First-principles data

* one additional C atom incorporated in an amorphous Ta2N matrix, averaged over structural models: r2SCAN (remark: not checked against measurements; an unconverged hop may be higher; a learned potential made the glass) zero-point correction to the activation energy of diffusion -0.02 eV